Computed values

| crystal | system | functional | remark | result |
|---|---|---|---|---|
| Al(CH3)2* → Al(CH3)* + CH3* on Mo(321) | - | r2SCAN+rVV10//rev-vdW-DF2 | this method puts whole depositions too far uphill | surface reaction energy ΔE, each adsorbate in its own cell -0.79 eV |
| elementary step cyclo[C(CH2CH3)(SiH)CHCHCHCH]* → cyclo[C(CH2CH3)(Si)CHCHCHCH]* + H* on the Ni/Si-terminated NiSi(111) surface | - | RPBE//rev-vdW-DF2 | not checked against measurements; the surface itself rearranges | surface reaction energy ΔE, each adsorbate in its own cell -0.32 eV |
| amorphous TiO2 with 4.1 OH per nm² | reaction Ru(tmm)(CO)3 → Ru(tmm)(CO)2* + CO (Ru(tmm)(CO)3 = tricarbonyl(trimethylenemethane)ruthenium) at a full inhibitor layer of acetylacetone (enol) (bound by Hacac + OH* → C5H7O2* + H2O; 2.0 per nm²), 1.46 nm² cell | HSE06-D3(BJ)//r2SCAN+rVV10 | not checked against measurements; one patch of a glass that a learned potential made | reaction energy to the adsorbed products, relative to the separated reactants 0.28 eV; ΔE_rxn (separated reactants → separated products) 0.53 eV |
| pristine TiN(100) | reaction Ru(dmbd)(CO)3 → Ru(dmbd)(CO)2* + CO* (Ru(dmbd)(CO)3 = tricarbonyl(2,3-dimethylbutadiene)ruthenium) at a full inhibitor layer of acetic acid (bound by AcOH → C2H3O2* + ½ H2; 5.6 per nm²), less one molecule per cell,, 1.78 nm² surface unit cell | r2SCAN+rVV10 | not checked against measurements; its electronic state is in doubt | reaction energy to the adsorbed products, relative to the separated reactants -0.07 eV |
| a-SiO2 (4.1 OH/nm²) | reaction O-H* + Hf(OiPr)4 → O-Hf(OiPr)3* + iPrOH (Hf(OiPr)4 = tetraisopropoxohafnium) at a full inhibitor layer of (dimethylamino)trimethylsilane (bound by SiMe3(NMe2) + H* → SiC3H9* + C2H7N; 2.8 per nm²), less one molecule per cell,, 1.45 nm² surface unit cell | HSE06-D3(BJ)//r2SCAN+rVV10 | not checked against measurements; one patch of a glass that a learned potential made; the slab has a lower form | reaction energy to the adsorbed products, relative to the separated reactants -1.42 eV; ΔE_rxn (separated reactants → separated products) -0.46 eV |
| amorphous Ta2O5 with 4.7 OH per nm² | reaction [C4H9O3P]H* + Hf(NMe2)4 → [C4H9O3P]Hf(NMe2)3* + HNMe2 (Hf(NMe2)4 = tetrakis(dimethylamido)hafnium) at a full inhibitor layer of butylphosphonic acid (bound by BuPO3H2 + OH* → PC4H10O3* + H2O; 4.7 per nm²), 1.27 nm² cell | r2SCAN+rVV10 | not checked against measurements; one patch of a glass that a learned potential made; the separated products may be too high; the slab has a lower form | ΔE_rxn (separated reactants → separated products) 0.06 eV |
| otherwise unpassivated Si(001)-(2×1) | reaction SiHCl* → SiCl* + H* (decomposition of an adsorbed fragment; the group's H moves to a surface Si atom that is bonded to its site) bridging neighbouring atoms of two dimers in one row (Si and Si), surface cell area 2.36 nm² | RPBE//r2SCAN+rVV10 | not checked against measurements | reaction energy into the product at the optimal site identified -0.49 eV |
| RuOF3(a) → RuOF2(a) + F(a) on the Ru(0001) facet | - | RPBE//rev-vdW-DF2 | this method puts whole depositions too far uphill | surface reaction energy ΔE, each adsorbate in its own cell -0.17 eV |
| amorphous HfSiO4 | reaction Si-O + H2O → Si-OH + H-O of one molecule with one Si-O bond, at one 1.65 Å bond picked for a low transition state, with the attacked Si bonded to 4 O, and the leaving O to 1 Si and 2 Hf at angles of 102° and 127° to the bond | rev-vdW-DF2 on r2SCAN+rVV10 geometries | the same calculation in r2SCAN+rVV10 missed its lab check on reaction energies; a learned potential made the glass; other bonds change too; the search is unsure in glasses with a metal; the attacked bond doesn't fully break | reaction energy relative to the gas-phase molecule and the pristine glass (negative = exothermic) -0.59 eV |
| Ni(C2H5)Cl* + H* → NiCl* + C2H6* on Ni(111) | - | RPBE//rev-vdW-DF2 | this method puts whole depositions too far uphill | surface reaction energy ΔE, each adsorbate in its own cell -0.18 eV |
| F* + Si3H8* → HF* + SiH3SiH2SiH2* on Si-terminated NbSi2(10-12) | - | optB88-vdW//rev-vdW-DF2 | not checked against measurements | surface reaction energy ΔE, each adsorbate in its own cell 0.62 eV |
| CH2OH* decomposition to CH2* and OH* over the N-terminated (10-11) facet of epsilon-TaN | - | RPBE//rev-vdW-DF2 | not checked against measurements | surface reaction energy ΔE, each adsorbate in its own cell -2.04 eV |
| fluorinated monoclinic HfO2(-111), with 18.3 F per nm² | ligand transfer F* + SiCl4 → Cl* + SiFCl3, which hands Cl to a top Hf atom (originally bonded to 5 F and 3 O; already with 2 Cl in place of as many F; already 2.8 Å from its original site), 1.31 nm² cell | r2SCAN+rVV10 | not checked against measurements; other bonds change too; the starting surface has a lower form; the surface is metastable, as it has a lower form | ΔE_rxn (separated reactants → separated products) -0.09 eV; desorption energy of the gaseous reaction product 0.88 eV |
| Al2O3 in non-crystalline form | reaction Al-O + H2S → Al-SH + H-O of one molecule with one Al-O bond, 3 typical bonds, averaged | rev-vdW-DF2 on r2SCAN+rVV10 geometries | the same calculation in r2SCAN+rVV10 missed its lab check on reaction energies; a learned potential made the glass; the search is unsure in glasses with a metal; many such bonds gave no path; at some sites the attacked bond doesn't fully break; at some sites it includes a lasting rearrangement of the glass | reaction energy relative to the gas-phase molecule and the pristine glass (negative = exothermic) 3.34 eV |
| COH(a) → OH(a) + C(a) on RuSi(110) (CsCl prototype, Ru/Si termination) | - | optB88-vdW//rev-vdW-DF2 | not checked against measurements | surface reaction energy ΔE, each adsorbate in its own cell -0.42 eV |
| surface reaction SiCl3N(C(CH3)(NCH(CH3)2))(CH(CH3)2)(ads) → iPr-amd(ads) + SiCl3(ads) on the Co/Si termination of CoSi(100) | iPr-amd: N,N'-diisopropylacetamidinate | optB88-vdW//rev-vdW-DF2 | not checked against measurements; a lower, chelated state may have been missed | surface reaction energy ΔE, each adsorbate in its own cell -1.95 eV |
| non-crystalline Si3N4 with surface concentrations [NH2] = 4.3 nm⁻² and [NH] = 4.3 nm⁻² | etch step (*N)SiF3 + HF(g) + NH3(g) → *NH + NH3(g) + SiF4(g) (HF breaking the last Si-N back bond, with NH3 as the proton's relay; once the site has reacted with 2 HF; the site also has a dative bond to *NH2), pentacoordinate Si, starting bonds 1.61/1.61/1.63 Å to F and 1.73/2.15 Å to N, dissociation of the 1.73 Å bond, 1.16 nm² per cell | rev-vdW-DF2//r2SCAN+rVV10 | not checked against measurements; its edge-sharing tetrahedra may be unusually reactive; one patch of a glass that a learned potential made; one site of one small amorphous model; the by-product is still bonded; the surface is metastable, as it has a lower form | E(adsorbed products) − E(separated reactants) -1.30 eV; E_des (both gaseous products together) 0.83 eV |
| PO* → O* + P* on Al-terminated γ-TiAl(110) | - | r2SCAN+rVV10//rev-vdW-DF2 | not checked against measurements; the slab's lower magnetic state isn't used | surface reaction energy ΔE, each adsorbate in its own cell -2.14 eV |
| the reaction CH3CHCH* → CH2CHCH* + H* on Al/Ir-terminated IrAl(110) | - | r2SCAN+rVV10//rev-vdW-DF2 | not checked against measurements | surface reaction energy ΔE, each adsorbate in its own cell 0.04 eV |
| amorphous SiOₓ with x = 1.5 (modelled as Si44O66) | reaction Si-O + H2O → Si-OH + H-O of one molecule with one Si-O bond, at one 1.63 Å bond picked for a low product, with the attacked Si bonded to 4 O, and the leaving O to 2 Si at an angle of 153° to the bond | r2SCAN on r2SCAN+rVV10 geometries | the same calculation in r2SCAN+rVV10 missed its lab check on reaction energies; the glass is a bond-switching model | reaction energy relative to the gas-phase molecule and the pristine glass (negative = exothermic) -0.25 eV |
| amorphous Y2Si2O7 | reaction Si-O + H2O → Si-OH + H-O of one molecule with one Si-O bond, at one 1.64 Å bond picked as typical, with the attacked Si bonded to 4 O, and the leaving O to 1 Si and 2 Y at angles of 97° and 124° to the bond | PBE0-D3(BJ) on r2SCAN+rVV10 geometries | the same calculation in r2SCAN+rVV10 missed its lab check on reaction energies; a learned potential made the glass; other bonds change too; the search is unsure in glasses with a metal | reaction energy relative to the gas-phase molecule and the pristine glass (negative = exothermic) 0.44 eV |
| dissociation of SiH3N(C(CH3)(NCH(CH3)2))(CH(CH3)2)* into SiH2N(C(CH3)(NCH(CH3)2))(CH(CH3)2)* and H* on the Si-terminated CoSi2(111) surface | - | r2SCAN+rVV10//rev-vdW-DF2 | not checked against measurements | surface reaction energy ΔE, each adsorbate in its own cell -1.77 eV |
| SiH2N(CH3)2(a) → N(CH3)2(a) + SiH2(a) at the Si-terminated Mo3Si(110) surface | - | rev-vdW-DF2 | not checked against measurements | surface reaction energy ΔE, each adsorbate in its own cell 0.28 eV |
| elementary step *CH → *C + *H on Ir(111) in the presence of 7.8 preadsorbed CH per nm² | 1.03 nm² surface supercell | rev-vdW-DF2 | not checked against measurements | surface reaction energy ΔE, each adsorbate in its own cell 0.85 eV |